First-principles data

Mo5W in Cmmm by LDA → DOS near EF (about ±0.2 eV) 0.612 states/eV per atom
La2O2PPd2Sb in P4mm, on the lattice of La2Pd2PAsO2 by optPBE-vdW → DOS near EF (about ±0.2 eV) 0.429 states/eV per atom
LaCoGa3 in I4mm, on the lattice of LaCoSi3 by MS1 → DOS near EF (about ±0.2 eV) 0.709 states/eV per atom
AgAuCuIn in P42/mmc by r2SCAN → DOS near EF (about ±0.2 eV) 0.278 states/eV per atom
CuPt2Sc in I4/mmm by rSCAN → DOS near EF (about ±0.2 eV) 0.326 states/eV per atom, ⟨vF⟩ 6.603 10⁵ m/s
Cu3Te2 in P4mm by optB88-vdW → DOS near EF (about ±0.2 eV) 0.471 states/eV per atom
ordered W0.625Mo0.375 in Im-3m, on the lattice of Ta5Mo3 by r²SCAN-L → DOS near EF (about ±0.2 eV) 0.495 states/eV per atom
AgGa2Hf in P4/mmm by r2SCAN → DOS near EF (about ±0.2 eV) 0.297 states/eV per atom, ħω_p (directional average) 5.427 eV, ωp (basal plane) 4.996 eV, unscreened plasma frequency along c 6.199 eV, ⟨ρλ⟩ (orientational average) 14.21 10⁻¹⁶ Ω m², in-plane ρ0 × λ (⊥ c) 17.35 10⁻¹⁶ Ω m²
4H-Au, started as P63/mmc by HSE06 → DOS near EF (about ±0.2 eV) 0.245 states/eV per atom
Au2NbZn3 in P4/mmm by HSE06 → DOS near EF (about ±0.2 eV) 0.329 states/eV per atom
AlMg6Si in P4/mmm by HSE06 (remark: doubtful: the k-mesh, or the interpolation on it, may be too coarse) → DOS near EF (about ±0.2 eV) 0.344 states/eV per atom
AgTi2As3 in P-4m2 by r2SCAN → DOS near EF (about ±0.2 eV) 0.463 states/eV per atom